Simulation summary

Task: estimate the r2SCAN+rVV10 result for the reaction Zr* + 4 F* + 2 CH4(g) → Zr vacancy + ZrF2(CH3)2(g) + 2 HF(g) at a top Zr atom (originally bonded to 6 F) on (100)-oriented β-ZrF₄ surface (1.54 nm² cell) (remark: this method missed its lab check on which materials etch).
Answer: overall reaction energy per atom removed 8.32 eV

Q: What does RPBE//r2SCAN+rVV10 give for the reaction Al* + 3 HCl(g) + 2 CO(g) → Al vacancy holding 3 H + AlCl3(CO)2(g) at a top Al atom (originally bonded to 3 O) on bare (0001) face of alpha-phase Al₂O₃ (1.37 nm² cell) (remark: not checked against measurements; the last uptake includes an O atom's return to its site)?
A: The overall reaction energy per atom removed is -1.75 eV.

Q: What does rev-vdW-DF2//r2SCAN+rVV10 give for the reaction Al* + 3 F* + H2(g) → Al vacancy + AlHF2(g) + HF(g) at a top Al atom (originally bonded to 5 F) on α-AlF₃(112̄0) slab (1.39 nm² cell) (remark: r2SCAN+rVV10 missed its lab check on which materials etch)?
A: The overall reaction energy per atom removed is 5.04 eV.

Task: estimate the HSE06-D3(BJ)//r2SCAN+rVV10 result for the reaction Hf* + 4 Cl* + DME(g) → Hf vacancy + HfCl4(DME)(g) (DME = 1,2-dimethoxyethane) at a top Hf atom (originally bonded to 4 O and 3 Cl) on Cl-terminated (1̄11) surface of monoclinic HfO₂ with 9.2 Cl atoms per nm² (1.31 nm² cell) (remark: not checked against measurements; includes the strain of a crowded layer; may include a rearrangement of the surface).
Answer: overall reaction energy per atom removed 0.65 eV